SrPdF$_{6}$ [#148] by r²SCAN shifted to the HSE06 gap => threshold energy for direct absorption of 1 per micrometer 4.45 eV, computed absorption threshold measured from the band-gap energy 0.09 eV, threshold energy for direct absorption of 10 per micrometer 4.74 eV, direct optical absorption coefficient α at λ = 589 nm 0.00 per μm, η$_{max}$ of an ideal 0.5 μm thick solar cell (direct transitions only) 0.0 %
Cs$_{2}$CaCdI$_{6}$ [#164] by r²SCAN+rVV10 shifted to the HSE06 gap => threshold energy for direct absorption of 1 per micrometer 3.46 eV, computed absorption threshold measured from the band-gap energy 0.23 eV, threshold energy for direct absorption of 10 per micrometer 4.31 eV, direct optical absorption coefficient α at λ = 589 nm 0.00 per μm, η$_{max}$ of an ideal 0.5 μm thick solar cell (direct transitions only) 1.4 %
C$_{8}$H$_{12}$N$_{2}$O$_{3}$ [#4] by r²SCAN+rVV10 shifted to the HSE06 gap => threshold energy for direct absorption of 1 per micrometer 7.04 eV, computed absorption threshold measured from the band-gap energy 0.20 eV, threshold energy for direct absorption of 10 per micrometer 7.50 eV, direct optical absorption coefficient α at λ = 589 nm 0.00 per μm, η$_{max}$ of an ideal 0.5 μm thick solar cell (direct transitions only) 0.0 %
MgVSi$_{2}$O$_{6}$ [#15] by r²SCAN+U shifted to the HSE06 gap => threshold energy for direct absorption of 1 per micrometer 4.17 eV, computed absorption threshold measured from the band-gap energy 0.62 eV, threshold energy for direct absorption of 10 per micrometer 7.48 eV, direct optical absorption coefficient α at λ = 589 nm 0.00 per μm, η$_{max}$ of an ideal 0.5 μm thick solar cell (direct transitions only) 0.1 %
C$_{26}$H$_{24}$N$_{2}$O$_{4}$ [#2] by r²SCAN+rVV10 shifted to the HSE06 gap => threshold energy for direct absorption of 1 per micrometer 4.75 eV, computed absorption threshold measured from the band-gap energy 0.12 eV, threshold energy for direct absorption of 10 per micrometer 4.92 eV, direct optical absorption coefficient α at λ = 589 nm 0.00 per μm, η$_{max}$ of an ideal 0.5 μm thick solar cell (direct transitions only) 0.0 %
(NH4)2Nd2(CO3)(C2O4)3·2H2O [P-1] by r²SCAN+rVV10 shifted to the HSE06 gap (remark: 4f levels left out) => threshold energy for direct absorption of 1 per micrometer 5.41 eV, computed absorption threshold measured from the band-gap energy 0.35 eV, threshold energy for direct absorption of 10 per micrometer 6.27 eV, direct optical absorption coefficient α at λ = 589 nm 0.00 per μm, η$_{max}$ of an ideal 0.5 μm thick solar cell (direct transitions only) 0.0 %
K$_{3}$PbMn$_{2}$F$_{9}$ [#164] by r²SCAN+U shifted to the HSE06 gap => threshold energy for direct absorption of 1 per micrometer 4.64 eV, computed absorption threshold measured from the band-gap energy 0.11 eV, threshold energy for direct absorption of 10 per micrometer 4.67 eV, direct optical absorption coefficient α at λ = 589 nm 0.00 per μm, η$_{max}$ of an ideal 0.5 μm thick solar cell (direct transitions only) 0.0 %
LiSc(BH$_{4}$)$_{4}$ [#37] by r²SCAN shifted to the HSE06 gap => threshold energy for direct absorption of 1 per micrometer 6.35 eV, computed absorption threshold measured from the band-gap energy 0.20 eV, threshold energy for direct absorption of 10 per micrometer 6.46 eV, direct optical absorption coefficient α at λ = 589 nm 0.00 per μm, η$_{max}$ of an ideal 0.5 μm thick solar cell (direct transitions only) 0.0 %